| compound | symmetry | method | result |
|---|---|---|---|
| tetragonal CuAg3Zn12 | P4/mmm | r2SCAN | principal EFG component V_zz at the Cu site 0.51 ×10²¹ V/m²; asymmetry parameter of the electric field gradient at Cu 0.00; magnitude of e²qQ/h at the Cu site 2.73 MHz; frequency of the uppermost Cu NQR line 1.37 MHz |
| ScHfCo | C2/m | r2SCAN | principal EFG component V_zz at the Sc site 0.88 ×10²¹ V/m²; asymmetry parameter of the electric field gradient at Sc 0.72; magnitude of e²qQ/h at the Sc site 4.67 MHz; frequency of the uppermost Sc NQR line 0.947 MHz; principal EFG component V_zz at the Hf site 8.16 ×10²¹ V/m²; asymmetry parameter of the electric field gradient at Hf 0.28 |